At the r²SCAN level, tetragonal Ag<sub>8</sub>Ni (I4/mmm, #139) (constrained to the Pt<sub>8</sub>Ni lattice) shows an average DOS within approximately ±0.2 eV of the Fermi level of 0.285 states/eV per atom.

At the vdW-DF3-opt2 level, orthorhombic HgMgSe<sub>2</sub> (Pmmn, #59) shows an average DOS within approximately ±0.2 eV of the Fermi level of 0.217 states/eV per atom.

At the DFT-LDA level, tetragonal TiRu<sub>3</sub> (I4/mmm, #139) shows an average DOS within approximately ±0.2 eV of the Fermi level of 1.218 states/eV per atom and a Fermi-surface average of v<sub>F</sub> of 3.451 10⁵ m/s.

At the r²SCAN level, orthorhombic Sc<sub>4</sub>P<sub>3</sub>S (Cmmm, #65) shows an average DOS within approximately ±0.2 eV of the Fermi level of 0.212 states/eV per atom.